r²SCAN with HSE06 band edges run on BaGe₄O₉ (P321, trigonal), C_O defect, site 6g at 0.25 0.51 0.33 (remark: further charges may be stable; The perfect crystal gains by a distortion that a defect or a carrier set off in another calculation, so it is probably unstable at 0 K, and these numbers are for the undistorted form) finished: no. of unpaired electrons for defect charge +4 = 0.00, no. of unpaired electrons for defect charge +2 = 0.00, no. of unpaired electrons for defect charge 0 = 0.00, no. of unpaired electrons for defect charge -1 = 1, no. of unpaired electrons for defect charge -2 = 0.00
r²SCAN with HSE06 band edges run on SrY₂O₄ (Fd-3m, cubic), vanadium dopant on an Y site finished: no. of unpaired electrons for defect charge +2 = 0.00, no. of unpaired electrons for defect charge +1 = 1, no. of unpaired electrons for defect charge 0 = 2, no. of unpaired electrons for defect charge -1 = 3
r²SCAN with HSE06 band edges run on B-Nb₂O₅ (C2/c, monoclinic), Oᵢ defect (remark: further charges may be stable) finished: no. of unpaired electrons for defect charge +2 = 0.00, no. of unpaired electrons for defect charge +1 = 1, no. of unpaired electrons for defect charge 0 = 0.00, no. of unpaired electrons for defect charge -2 = 0.00
r²SCAN+rVV10 with HSE06 band edges run on BaSe₂ (C2/c, monoclinic), P_Se defect finished: no. of unpaired electrons for defect charge +1 = 0.00, no. of unpaired electrons for defect charge 0 = 1, no. of unpaired electrons for defect charge -1 = 0.00
r²SCAN+rVV10 with HSE06 band edges run on CuPt-ordered InAs₀.₅P₀.₅, Fe_In defect, site 3a at 0 0 0.5 finished: no. of unpaired electrons for defect charge 0 = 5, no. of unpaired electrons for defect charge -1 = 4
r²SCAN with HSE06 band edges run on Cu2SiSeS2 (Imm2), Cu on Si's site (remark: further charges may be stable) finished: no. of unpaired electrons for defect charge 0 = 3, no. of unpaired electrons for defect charge -1 = 0.00, no. of unpaired electrons for defect charge -2 = 1
r²SCAN with HSE06 band edges run on MgTi2O2(PO4)2 (P21/c), Li on Mg's site (remark: further charges may be stable) finished: no. of unpaired electrons for defect charge 0 = 1, no. of unpaired electrons for defect charge -1 = 0.00
r²SCAN with HSE06 band edges run on ordered Ga₀.₅Al₀.₅P (I-42d, tetragonal), P_Al defect finished: no. of unpaired electrons for defect charge +2 = 0.00, no. of unpaired electrons for defect charge +1 = 1, no. of unpaired electrons for defect charge 0 = 0.00, no. of unpaired electrons for defect charge -1 = 1
r²SCAN+rVV10 with HSE06 band edges run on LiCaYBr₆ (P-31c, trigonal), Mg_Li defect (remark: further charges may be stable) finished: no. of unpaired electrons for defect charge +1 = 0.00, no. of unpaired electrons for defect charge 0 = 1
r²SCAN with HSE06 band edges run on CsRb₂CdH₅ (I4/mcm, tetragonal), Rb_Cd defect finished: no. of unpaired electrons for defect charge +3 = 0.00, no. of unpaired electrons for defect charge +1 = 0.00, no. of unpaired electrons for defect charge 0 = 1, no. of unpaired electrons for defect charge -1 = 0.00
r²SCAN with HSE06 band edges run on PdTiO₄ (I4₁md, tetragonal), V_O defect, site 8b at 0 0.3 0.5 (remark: further charges may be stable) finished: no. of unpaired electrons for defect charge +1 = 1, no. of unpaired electrons for defect charge 0 = 0.00
r²SCAN+rVV10 with HSE06 band edges run on TlLuTe₂ (R-3m, rhombohedral), Pb_Tl defect (remark: further charges may be stable) finished: no. of unpaired electrons for defect charge +1 = 0.00, no. of unpaired electrons for defect charge 0 = 1
r²SCAN with HSE06 band edges run on BaAgSeF (P4/nmm), interstitial F finished: no. of unpaired electrons for defect charge 0 = 1, no. of unpaired electrons for defect charge -1 = 0.00
r²SCAN with HSE06 band edges run on K₂LiAlH₆ (R-3m, rhombohedral), V_K defect, site 6c at 0 0 0.29 (remark: further charges may be stable) finished: no. of unpaired electrons for defect charge 0 = 1, no. of unpaired electrons for defect charge -1 = 0.00
r²SCAN with HSE06 band edges run on TiO₂-II (Pbcn, orthorhombic), Hᵢ defect (remark: further charges may be stable) finished: no. of unpaired electrons for defect charge +1 = 0.00, no. of unpaired electrons for defect charge 0 = 1
r²SCAN+rVV10 with HSE06 band edges run on InAl₂As₃ (Cc, monoclinic), As_Al defect, site 4a at 0.0 0.42 1 finished: no. of unpaired electrons for defect charge +2 = 0.00, no. of unpaired electrons for defect charge +1 = 1, no. of unpaired electrons for defect charge 0 = 0.00, no. of unpaired electrons for defect charge -1 = 1
r²SCAN with HSE06 band edges run on orthorhombic Ba₂SiO₄, N_O defect, site 4c at 0.49 0.25 0.58 finished: no. of unpaired electrons for defect charge +2 = 1, no. of unpaired electrons for defect charge +1 = 0.00, no. of unpaired electrons for defect charge 0 = 1, no. of unpaired electrons for defect charge -1 = 0.00
r²SCAN with HSE06 band edges run on ZnBeGe2N4 (I-4), Mn on Zn's site finished: no. of unpaired electrons for defect charge +3 = 2, no. of unpaired electrons for defect charge +2 = 3, no. of unpaired electrons for defect charge +1 = 4, no. of unpaired electrons for defect charge 0 = 5
r²SCAN+rVV10 with HSE06 band edges run on BaCaMgAsP (Cmc2₁, orthorhombic), V_P defect (remark: further charges may be stable) finished: no. of unpaired electrons for defect charge +2 = 1, no. of unpaired electrons for defect charge +1 = 0.00
r²SCAN with HSE06 band edges run on 4H-SiC, Pdᵢ defect (remark: further charges may be stable) finished: no. of unpaired electrons for defect charge +2 = 0.00, no. of unpaired electrons for defect charge +1 = 1, no. of unpaired electrons for defect charge 0 = 0.00
r²SCAN with HSE06 band edges run on CaY2O4 (Cmcm), Ca on Y's site (remark: further charges may be stable) finished: no. of unpaired electrons for defect charge 0 = 1, no. of unpaired electrons for defect charge -1 = 0.00
r²SCAN with HSE06 band edges run on Mg₃WO₆ (R-3, rhombohedral), Mn_Mg defect (remark: further charges may be stable) finished: no. of unpaired electrons for defect charge +2 = 3, no. of unpaired electrons for defect charge +1 = 4, no. of unpaired electrons for defect charge 0 = 5
r²SCAN+rVV10 with HSE06 band edges run on AgCuZnSnTe4 (I-4), Sn vacancy finished: no. of unpaired electrons for defect charge +2 = 0.00, no. of unpaired electrons for defect charge +1 = 1
r²SCAN with HSE06 band edges run on YP₅ (P2₁/m, monoclinic), V_Y defect (remark: further charges may be stable) finished: no. of unpaired electrons for defect charge 0 = 1, no. of unpaired electrons for defect charge -3 = 0.00
r²SCAN+rVV10 with HSE06 band edges run on K2Mg2AsP (P4mm), As vacancy finished: no. of unpaired electrons for defect charge +2 = 1, no. of unpaired electrons for defect charge +1 = 0.00, no. of unpaired electrons for defect charge 0 = 1
r²SCAN with HSE06 band edges run on Mg₂SiO₄ (P-3m1, trigonal), Mgᵢ defect (remark: further charges may be stable) finished: no. of unpaired electrons for defect charge +2 = 0.00, no. of unpaired electrons for defect charge +1 = 1
r²SCAN+rVV10 with HSE06 band edges run on BaGa₂Se₄ (Cccm, orthorhombic), Baᵢ defect (remark: further charges may be stable) finished: no. of unpaired electrons for defect charge +2 = 0.00, no. of unpaired electrons for defect charge +1 = 1
r²SCAN+rVV10 with HSE06 band edges run on zinc-blende MgSe (F-43m, cubic), As_Se defect finished: no. of unpaired electrons for defect charge +3 = 0.00, no. of unpaired electrons for defect charge +2 = 1, no. of unpaired electrons for defect charge 0 = 1, no. of unpaired electrons for defect charge -1 = 0.00
r²SCAN with HSE06 band edges run on kieserite (MgSO₄·H₂O), C_O defect, site 8f at 0.03 0.3 0.1 finished: no. of unpaired electrons for defect charge +2 = 0.00, no. of unpaired electrons for defect charge +1 = 1, no. of unpaired electrons for defect charge 0 = 0.00, no. of unpaired electrons for defect charge -1 = 1, no. of unpaired electrons for defect charge -2 = 0.00
r²SCAN with HSE06 band edges run on B2CS (I-42d), F on S's site finished: no. of unpaired electrons for defect charge +1 = 0.00, no. of unpaired electrons for defect charge 0 = 1
r²SCAN with HSE06 band edges run on BaMo₃O₁₀ (P2₁/c, monoclinic), Moᵢ defect finished: no. of unpaired electrons for defect charge +6 = 0.00, no. of unpaired electrons for defect charge +5 = 1, no. of unpaired electrons for defect charge +4 = 0.00, no. of unpaired electrons for defect charge +3 = 1, no. of unpaired electrons for defect charge +2 = 2
r²SCAN with HSE06 band edges run on GaN, Sr_Ga defect (remark: further charges may be stable) finished: no. of unpaired electrons for defect charge 0 = 1, no. of unpaired electrons for defect charge -1 = 0.00